{"formula": "FeNi12Sn3", "sg": "No. 123", "xc": "r²SCAN", "sizes of spin moments (with spin-orbit coupling, Fe) [μB]": 3.23, "net spin moment (with spin-orbit coupling) [μB per formula unit]": 5.99}
{"formula": "UHSeI", "sg": "R3m", "xc": "r²SCAN+rVV10", "sizes of spin moments (with spin-orbit coupling, U) [μB]": 1.58, "net spin moment (with spin-orbit coupling) [μB per formula unit]": 1.89}
{"formula": "Fr2MnBr4", "sg": "No. 11", "xc": "r²SCAN+U+rVV10", "sizes of spin moments (with spin-orbit coupling, Mn) [μB]": 4.39}
{"formula": "TlCrWO6", "sg": "P312", "xc": "r²SCAN+U", "sizes of spin moments (with spin-orbit coupling, Cr) [μB]": 2.40}
{"formula": "PuNi4", "sg": "C2/m", "xc": "r²SCAN", "sizes of spin moments (with spin-orbit coupling, Pu) [μB]": 4.23, "net spin moment (with spin-orbit coupling) [μB per formula unit]": 3.44}
{"formula": "FePt5As", "sg": "P4/mmm", "xc": "r²SCAN", "sizes of spin moments (with spin-orbit coupling, Fe) [μB]": 3.66}
{"formula": "Ni3Pd2Pt3", "sg": "C2/m", "xc": "r²SCAN", "sizes of spin moments (with spin-orbit coupling, Ni) [μB]": 1.04, "sizes of spin moments (with spin-orbit coupling, Pd) [μB]": 0.24, "sizes of spin moments (with spin-orbit coupling, Pt) [μB]": 0.30, "net spin moment (with spin-orbit coupling) [μB per formula unit]": 4.21}
{"formula": "FrTlNiF6", "sg": "No. 74", "xc": "r²SCAN+U", "sizes of spin moments (with spin-orbit coupling, Ni) [μB]": 1.73}
{"formula": "ZnPuCl6", "sg": "No. 162", "xc": "r²SCAN+rVV10", "sizes of spin moments (with spin-orbit coupling, Pu) [μB]": 3.68, "net spin moment (with spin-orbit coupling) [μB per formula unit]": 3.85}
{"formula": "V2MoPt", "sg": "No. 123", "xc": "r²SCAN", "sizes of spin moments (with spin-orbit coupling, V) [μB]": 0.72, "sizes of spin moments (with spin-orbit coupling, Pt) [μB]": 0.15}
{"formula": "BaPuO2", "sg": "R-3m", "xc": "r²SCAN+U", "sizes of spin moments (with spin-orbit coupling, Pu) [μB]": 4.30}
{"formula": "NaTl2Cu2F6", "sg": "No. 12", "xc": "r²SCAN", "sizes of spin moments (with spin-orbit coupling, Cu) [μB]": 0.40, "net spin moment (with spin-orbit coupling) [μB per formula unit]": 1.00}